Compound & Symmetry & System & Functional & Static dielectric constant \\
\hline
NaLuRuH$_{6}$ & No. 216 & +4.5% shear strain between [110] and [001] & DFT (PBEsol) & 12.8 \\